{"compound": "orthorhombic Y2InSn3", "space_group": "#65", "method": "r²SCAN", "formation energy from the elements [eV atom⁻¹]": -0.62}
{"compound": "manganosite (MnO)", "method": "r2SCAN+U", "formation energy from the elements [eV atom⁻¹]": -1.97, "lab value": "formation enthalpy = -385 kJ/mol (cubic, 298 K)"}
{"compound": "orthorhombic NaRa3Ti5Ta3O21", "space_group": "#36", "method": "r²SCAN", "formation energy from the elements [eV atom⁻¹]": -3.24}
{"compound": "rhombohedral Ba3Sr4O7", "space_group": "#166", "method": "r²SCAN", "formation energy from the elements [eV atom⁻¹]": -2.86}
{"compound": "monoclinic Zn2NiSeO6", "space_group": "#15", "method": "r2SCAN+U", "formation energy from the elements [eV atom⁻¹]": -1.24}
{"compound": "La5CS4", "space_group": "I4/m", "method": "r²SCAN", "formation energy from the elements [eV atom⁻¹]": -2.01}
{"compound": "tetragonal NdZnAsO", "space_group": "#129", "method": "r²SCAN", "formation energy from the elements [eV atom⁻¹]": -2.01}
{"compound": "orthorhombic K2AuP", "space_group": "#63", "method": "HSE", "formation energy from the elements [eV atom⁻¹]": -0.52}
{"compound": "orthorhombic La2SnAs", "space_group": "#63", "method": "r2SCAN+rVV10", "formation energy from the elements [eV atom⁻¹]": -1.37}
{"compound": "cubic La2InTe", "space_group": "#225", "method": "r²SCAN", "formation energy from the elements [eV atom⁻¹]": -0.91}
{"compound": "Si3As4", "space_group": "P-43m", "method": "r2SCANh", "formation energy from the elements [eV atom⁻¹]": -0.06}
{"compound": "monoclinic BaGa2Sb2O7", "space_group": "#5", "method": "r2SCAN+rVV10", "formation energy from the elements [eV atom⁻¹]": -2.06}